reaction Al(dmap)(CH3)2* → Al(dmap)(CH3)* + CH3* on Al/Cu-terminated θ-CuAl2(101), dmap: 1-dimethylamino-2-propoxide by optB88-vdW//rev-vdW-DF2 (remark: the same calculation in rev-vdW-DF2 missed its lab check; the surface itself rearranges) -> activation barrier from the adsorbed reactant 0.62 eV, energy of the transition state relative to the gas-phase reactant -0.98 eV
aluminium nitride (AlN), zirconium atom occupying an aluminum lattice site paired with a zirconium atom occupying an aluminum lattice site (Zr_Al–Zr_Al), charge +1, spin 1/2, about Cs symmetry, nucleus: Zr with 4 N at 2.04 to 2.09 Å, part of the defect and with the most spin, mean of 2 alike by r2SCAN on HSE06 geometries -> net spin on the atom (in its Voronoi cell) 0.293 electrons
decomposition of Si2H6* to SiH3SiH2* + H* over Co/Si-terminated CoSi(100) in the presence of coadsorbed PF3 (4.3 nm⁻²), 1.17 nm² surface supercell by r2SCAN+rVV10//rev-vdW-DF2 (remark: the same calculation in rev-vdW-DF2 missed its lab check on clean surfaces' barriers; the slab's lower magnetic state isn't used) -> activation barrier from the adsorbed reactant 0.11 eV, reverse activation barrier from the separately adsorbed products 0.26 eV, energy of the transition state relative to the gas-phase reactant -1.19 eV, energy of the transition state less that on the clean surface, both relative to the gas 1.27 eV
amorphous In-Ga oxide (In:Ga = 1:2), O atom (bonded to 2 In and 2 Ga; to 2 In and 1 Ga without the defect; 3.58 Å from the defect) at interstitial H (charge -1; as a hydroxyl; nearest metals Ga at 2.4 Å, Ga at 2.5 Å, Ga at 2.7 Å, Ga at 2.8 Å and In at 3.2 Å) by r2SCAN (remark: not checked against measurements; a learned potential made the glass; it may ionize in a larger cell; metals trap two of the electrons, and in HSE06 such forms are almost never as stable as charge +1; without the cell's charged background, about 0.2 eV higher per unit of positive charge; with the core hole its sign may differ) -> initial-state O 1s binding-energy shift (relative to its element's mean in the defect-free film) -0.03 eV, initial-state O 1s binding-energy shift (relative to the same atom without the defect) 0.11 eV
gallium mononitride (GaN), lithium atom occupying a gallium lattice site paired with a scandium atom occupying a gallium lattice site (Li_Ga–Sc_Ga), charge -1, spin 1/2, about C1 symmetry, nucleus: Ga with 4 N at 1.93 to 1.95 Å, 1.94 Å from the atom with the most spin, the higher in isotropic coupling's size of 2 such by PBEsol on HSE06 geometries (remark: the isotropic part lacks core polarization) -> isotropic ⁶⁹Ga hyperfine coupling a -71.9 MHz, axial ⁶⁹Ga hyperfine coupling b (A∥ = a + 2b) -1.49 MHz
reaction (CH3)2NNH2* → N(CH3)2* + NH2* on Ir(111) precovered with 2.5 Me-amd per nm², 1.61 nm² cell, Me-amd: N,N'-dimethylacetamidinate by optB88-vdW//rev-vdW-DF2 (remark: the same calculation in rev-vdW-DF2 missed its lab check on clean surfaces' barriers) -> activation barrier from the adsorbed reactant 0.23 eV
monoclinic hafnium(IV) oxide (P21/c), carbon atom occupying an oxygen lattice site paired with a copper interstitial (C_O–Cu_i), charge -1, on the O site with 4 Hf at 2.14 to 2.25 Å, atom: Hf with 6 O at 2.10 to 2.38 Å, 1 C at 2.16 Å and 1 Cu at 2.57 Å, 2.2 Å from the defect by PBEsol ΔSCF on r2SCAN geometries (remark: such values missed their lab check, which had only other elements; the frozen core may make Hf's shifts 10 to 20% too large) -> core-level Hf 4f binding-energy shift (relative to the perfect crystal) -1.15 eV
layered hexagonal Al0.75Sc0.25N alloyed with Zn and Ti (8.33% and 8.33% of the cation sublattice, respectively), flat layers imposed, fully relaxed, single Al28Sc12Ti4Zn4N48 SQS by r2SCAN+rVV10 (remark: not checked against measurements) -> lattice constant a 3.418 Å, lattice constant c 4.303 Å
In substituting for Al near the a-Al2O3/a-InGa3Zn2O8 interface, 5.2 Å deep in the a-Al2O3 layer measured from interface 1, bonded to 6 O by HISS (remark: one site in one model; shallow levels aren't counted; a stable charge may be missing) -> stable charge across the gap of amorphous InGa3Zn2O8 0.00 e
trinickel aluminide (Ni3Al) (Pm-3m), Ni randomly substituted for Al, defect site fraction 12.0/100 overall, 48% on Al sites, spin-polarized with FM initial guess by PBEsol -> shortest distance from Al to the nearest Al 3.45 Å, shortest distance from Al to the nearest Ni 2.45 Å, shortest distance from Ni to the nearest Ni 2.43 Å
freestanding (111)-oriented Hf0.5Zr0.5O2 thin film 6 cation layers thick, cut from the ferroelectric orthorhombic Pca2_1 phase, polar axis c, Hf and Zr in alternate planes, with 1 × (OH⁻ added on the positive face and H⁺ added on the negative face), doped with 1 Si for Hf per 45 Å² cell, dopants in the outermost cation layer at the polarization's positive face by PBEsol on r2SCAN+rVV10 geometries (remark: not checked against measurements) -> solution energy (taking up α-cristobalite and giving off monoclinic HfO2) 0.677 eV per Si
gaseous IrH(CH3)Cl3 by PW6B95-D3(BJ)//ωB97X-D3(BJ) (remark: a species has a lower, rearranged form; strong spin-orbit coupling is left out) -> energy of the triplet relative to the singlet 14.2 kJ/mol
arsenic-doped 2H-MoS2 (P63/mmc) at a doping level of 5.8×10²⁰ atoms/cm³ (1.56% S-site substitution), neutral dopants periodically arranged in the layered bulk, cell fixed to the undoped r2SCAN+rVV10 one, spin-orbit interaction omitted by LAK on r2SCAN+rVV10 geometries (remark: not checked against measurements) -> number of free holes per dopant 1
amorphous InGaZnO_x (In/Ga/Zn molar ratio 1/3/2), O atom (bonded to 2 Ga and 1 Zn at 1.85 to 1.96 Å), quenched, defect-free, sample ID 6 by HSE06 on r2SCAN geometries (remark: such values missed their lab check; a learned potential made the glass; the sign means little, as η is near 1) -> quadrupole coupling C_Q of ¹⁷O -4.55 MHz
Mo(110), with half a layer of O in threefold hollows (2×1), one impact of a neutral 15 eV Ar atom, incident along the normal, aimed at a point 0.1 Å from the highest atom, which is O, on a line that passes 0.10 Å from O 1.1 Å above the top and 1.65 Å from Mo at the top, slab at 0 K, depths below the host's highest atom, negative above it by r2SCAN molecular dynamics (remark: one trajectory, not a mean) -> depth of the projectile (at 94.7 fs) -2.42 Å, depth of the projectile (at 115.7 fs) -3.04 Å, depth of the projectile (at 136.7 fs) -3.66 Å, depth of the projectile (at 157.7 fs) -4.28 Å
SiH3N(CH3)2 adsorbed on Si-terminated NbSi2(10-12) precovered with 7.8 CH3 per nm², 1.53 nm² cell by RPBE//rev-vdW-DF2 (remark: the same calculation in rev-vdW-DF2 missed its lab check on clean surfaces; the surface itself rearranges; may include a further rebuilding of the surface) -> adsorption energy (negative if bound) 0.09 eV
NH2/NH-terminated β-Si3N4(0001) (6.0 NH2/nm², 6.0 NH/nm²), etch step (*N)2(*NH)Si(OCH3) + HCl(g) → (*N)2(*NH)SiCl + CH3OH(g) (HCl replacing OCH3), 1.50 nm² supercell by r2SCAN+rVV10 -> highest occupied level of the slab (before the step, relative to vacuum) -4.30 eV, lowest unoccupied level of the slab (before the step, relative to vacuum) -0.53 eV, highest occupied level of the slab (after the step, with any gaseous product gone, relative to vacuum) -4.51 eV, lowest unoccupied level of the slab (after the step, with any gaseous product gone, relative to vacuum) -0.60 eV
non-crystalline InGaZnO4 formed by cooling at 3 kelvin per picosecond, In atom (neighbours O at 2.11, 2.14, 2.18 and 2.27 Å; H at 1.76 Å; nearest metal Zn at 2.91 Å; 1.76 Å from the defect) at an O vacancy holding two H (charge 0; as two H on metals; the missing O was bonded to 2 In and 2 Zn; nearest metals In at 2.0 Å, Zn at 2.0 Å, Zn at 2.2 Å, In at 2.7 Å and Ga at 3.3 Å) by HSE06 ΔSCF on r2SCAN geometries (remark: not checked against measurements; a learned potential made the glass) -> core-level In 3d binding-energy shift (relative to its element's mean in the defect-free film) -0.10 eV
reaction Mo(Cp)* + H* → Mo* + CpH* on Si-terminated Mo5Si3(110) by RPBE//rev-vdW-DF2 -> activation barrier from the separately adsorbed reactants 3.73 eV
Si–O bond cleavage in Si(OH)2F-OH by H3PO4 with H3O⁺ in aqueous solution, extra explicit H2O: 3, etchant: 1 mol/L, preassociated, mechanism: associative by ωB97M-V/SMD//B3LYP-D4 (remark: this method missed its lab check) -> Gibbs energy of the third transition state relative to the separated reactants (Si-O breaks, 25 °C) 47.7 kJ/mol, Gibbs energy of the product complex relative to the separated reactants (25 °C) 23.2 kJ/mol
amorphous InGaZnO_x (In/Ga/Zn molar ratio 3/2/1), Ga atom (bonded to 4 O at 1.83 to 1.90 Å), quenched, defect-free, sample ID 3 by HSE06 on r2SCAN geometries (remark: such values missed their lab check; a learned potential made the glass) -> quadrupole coupling C_Q of ⁷¹Ga -18.4 MHz
lithium-doped ZnSe (F-43m) with a dopant concentration of 6.9×10²⁰ atoms/cm³ (3.12% of the zinc replaced), neutral dopants in a periodic supercell, undoped r2SCAN lattice parameters, without SOC by LAK on r2SCAN geometries (remark: not checked against measurements) -> Fermi level below the valence band edge (undoped host with as many holes in jellium) 0.140 eV
ordered Ga0.875Al0.125As (F-43m), phosphorus atom occupying an aluminum lattice site (P_Al), atomically ordered alloy by r2SCAN -> unpaired electrons (charge +2) 0.0, unpaired electrons (charge +1) 1, unpaired electrons (charge 0) 0.0, local moment on the P atom (charge +1, in its PAW sphere) 0.11 μB
monoclinic ZrO2 (P21/c), Ga on Zr's site, charge +2, spin 3/2, about C1 symmetry, nucleus: Zr with 7 O at 2.02 to 2.29 Å, 2.29 Å from the atom with the most spin by PBEsol on HSE06 geometries (remark: a lower, rearranged state exists; the isotropic part is numerically unsure by about 3 MHz; the isotropic part lacks core polarization) -> isotropic ⁹¹Zr hyperfine coupling a 4.56 MHz